## Ni2Si in Fm-3m
r²SCAN results
theoretical bandgap energy: 0.00 eV
observed: Ni2Si (Pnma): band gap 0 eV (metallic, no gap)

## BNbO4 in F-43m, N substituting for O, 1 in 16
HSE results
remark: doubtful: it includes the strain energy of another functional's geometry
substitution energy: 5.43 eV

## Ba2IrO4 in I4/mmm, (001) surface, 19.8 Å film
DFT-LDA results
E_vac − EF: 2.43 eV

## UMn4P2(100) in P42/mnm, film thickness 10.4 Å
HSE results
remark: doubtful
theoretical bandgap energy: 0.00 eV

## CoNiGe in Pmc21
PBEsol+DMFT results
largest paramagnetic-state d-shell local moment at long times: 0.295 μB
max. instantaneous d moment: 1.429 μB
quasiparticle mass renormalization: 1.485

## ErMn2Ge2 in I4/mmm
PET-OMat-S (machine-learned potential) results
mean atomic volume: 16.6 Å3/atom

## K2P3 in Fmmm, neutral V(P) (4-fold site), supercell size: 30 atoms, chemical potential limit: P-rich
DFT-LDA results
remark: doubtful: it includes the strain energy of another functional's geometry
E_f: 1.21 eV

## HfPtS4 in P-3m1, neutral V(Pt), supercell size: 24 atoms
r²SCAN+D3(BJ) results
theoretical max. energy gap near EF: 0.508 eV
theoretical E_LUMO − E_HOMO: 0.508 eV

## SrAg3Al2 in P6/mmm, Mg(Ag), 1 out of 18
GGA-PBEsol results
mean density of states in a window of roughly ±0.4 eV centred on EF: 0.447 states/eV per atom

## B1 InSe
GGA-PBEsol results
mean density of states in a window of roughly ±0.4 eV centred on EF: 0.450 states/eV per atom

## BeCu2I4 in I-42m, Pt(Cu), 1 out of 10
r²SCAN results
unit-cell parameter a: 6.042 angstrom
c lattice constant: 11.40 angstrom
doped-site bond distance d_avg, averaged over the 4 nearest neighbours: 2.690 angstrom
volumetric strain based on volume per atom: 0.185 %

## InPd4Sb3, (010) film, about 11 Å thick (on the ordered crystal's own axes), with P for the outermost Sb
mBEEF results
mean density of states in a window of roughly ±0.2 eV centred on EF: 0.381 states/eV per atom

## Ti5MoMn6 in Immm
HISS results
mean density of states in a window of roughly ±0.4 eV centred on EF: 0.748 states/eV per atom

## ScHfNi, (001)-cut slab, ~8 Å thick, indexed on the ordered crystal's axes
r²SCAN results
theoretical bandgap energy: 0.00 eV

## InGa6Sb7 in Cm, neutral V(Ga) (site 4 of 6), supercell size: 42 atoms
GGA-PBEsol results
remark: doubtful: it relaxed to a cell whose proportions differ from the given one's by over 8%
total spin magnetic moment of the cell: 0.540 μB
largest atomic spin magnetic moment: 0.059 μB

## ordered Zr0.25Ti1.75C in Pm, neutral V(Ti) (site 5 of 5), supercell size: 36 atoms
DFT-LDA results
mean density of states in a window of roughly ±0.4 eV centred on EF: 0.682 states/eV per atom

## ordered SnS1.5Se0.5 in P-1, nanosheet, N = 2 layers
PBEsol+D3(BJ) results
electron affinity (EA): 5.34 eV

## YPd2Au8(100) in C2/m, film thickness 14.4 Å
HSE results
mean density of states in a window of roughly ±0.2 eV centred on EF: 0.265 states/eV per atom

## In2SbBi in P-4m2, neutral Bi(Sb), 32-atom cell, μi = μi(pure element)
mBEEF results
remark: doubtful: it includes the strain energy of another functional's geometry
E_f: 0.22 eV

## CaAsSe3 in P1, Si substituting for As (site 1 of 2), 1 in 6
vdW-DF2 results
remark: doubtful: it includes the strain energy of another functional's geometry
substitution energy: 0.25 eV

## TiNb2SiGe5 in C2
optB88-vdW results
remark: doubtful: it includes the strain energy of another functional's geometry
ΔH_mix relative to TiNb2Ge6 (C222) and TiNb2Si6 (C222): 12.93 meV/atom

## TeI4 in P-1, neutral V(I) (site 3 of 4), supercell size: 30 atoms, chemical potential limit: I-rich
r²SCAN+D3(BJ) results
remark: doubtful: it includes the strain energy of another functional's geometry
E_f: 1.44 eV

## LiB6C in Amm2, Mg(Li), 1 out of 8
MACE-MPA-0+D3(BJ) (machine-learned potential) results
substitution energy: 0.45 eV

## Ni4Zn in I4/m, (110) surface, 3.9 Å film
HSE results
theoretical bandgap energy: 0.00 eV